{"compound": "ordered HgSe0.5Te0.5(100) slab", "space_group": "#115", "system": "6.7 Å thin film", "method": "PBEsol", "surface energy γ [J m-2]": 0.2}
{"compound": "Co2Ge3O8", "space_group": "C2/m", "system": "(100) surface, 4.8 Å film", "method": "r²SCAN+rVV10", "remark": "doubtful: it includes the strain energy of another functional's geometry", "surface energy γ [J m-2]": 0.9}
{"compound": "Na2HOBr", "space_group": "P21/m", "system": "(010) surface, 3.7 Å film", "method": "LDA", "remark": "doubtful: it includes the strain energy of another functional's geometry", "surface energy γ [J m-2]": 0.4}
{"compound": "La-Y-Ni-Cu compound LaYNiCu", "space_group": "#38", "system": "(010) surface plane, 3.8 Å thin film", "method": "PBEsol", "surface energy γ [J m-2]": 1.1}
{"compound": "MnGaGe", "space_group": "I4/mmm", "system": "(001) surface, 23.0 Å film", "method": "r2SCAN", "remark": "doubtful", "surface energy γ [J m-2]": 1.0}
{"compound": "Nb-W compound NbW3", "space_group": "#225", "system": "(110) surface plane, 4.5 Å thin film", "method": "PET-OMAD-S (machine-learned potential)", "surface energy γ [J m-2]": 3.1}
{"compound": "cadmium diarsenide(001) slab", "space_group": "#92", "system": "15.4 Å thin film", "method": "r²SCAN+D3(BJ)", "surface energy γ [J m-2]": 0.5}
{"compound": "barite-type potassium tetrafluoroborate(010) slab", "system": "8.2 Å thin film", "method": "r2SCAN", "surface energy γ [J m-2]": 0.2}